In the lab, unstrained HfAl3 (I4/mmm) shows a density of 6.31 g/cm³ (X-ray). In the lab, unstrained HfAl3 (ZrAl3 type (DO23), I4/mmm) shows a = 3.98 Å (slightly Al-rich). We ran GGA-PBEsol on D023 HfAl3 (space group I4/mmm, No. 139) (uniaxial strain ∥ [001]: +1%) and found that its lattice constant a is 3.960 Å, its lattice constant c is 17.23 Å, its density is 6.378 g/cm³, its mean distance to the nearest neighbour is 2.800 Å, its shortest distance from Hf to its first shell of neighbours is 2.801 Å and its longest distance from Hf to its first shell of neighbours is 2.993 Å.
When C3Si2 (space group R3m, No. 160) (under biaxial strain of -2% in the (11-20) plane) is calculated with LDA, the energy relative to the unstrained cell is 14.51 meV/atom and the mean in-plane stress, positive in tension is -12.73 GPa.
When La4Mn3FeSi4 (space group Pmm2, No. 25) is calculated with GGA-PBE (remark: doubtful: it includes the strain energy of another functional's geometry), the formation energy is -0.5 eV/atom.
When GaN (under uniaxial strain of +2.4% in the [1-100] direction, other dimensions fixed) is calculated with Stillinger-Weber (force field), the energy relative to the unstrained cell is 7.202 meV/atom and the uniaxial stress, positive in tension is 8.354 GPa.